DFT results

Q: What does RPBE//rev-vdW-DF2 give for MoOCl<sub>3</sub>* → MoCl<sub>3</sub>* + O* on Mo(110) already carrying 3.6 × 10¹⁴ C<sub>2</sub>H<sub>5</sub>/cm² (periodic surface cell of 1.12 square nanometres) (remark: it may split as it lands; the layer rearranges into a higher form than its reference, and a lower one may exist; only an estimate, as no saddle converged)?
A: The forward barrier E<sub>a</sub>,fwd, referenced to the adsorbed reactant is 0.43 eV.

Task: estimate the ωB97X-D3(BJ) result for vapor-phase SiHCl insertion into a bond of SiH<sub>2</sub>I<sub>2</sub> producing SiH<sub>2</sub>ISiHClI.
Answer: ΔS‡(298 K, 1 bar) relative to separated reactants on the singlet surface -167.3 J/(mol K) and zero-point vibrational energy contribution to the enthalpy of activation from separated reactants along the singlet path 5.5 kJ/mol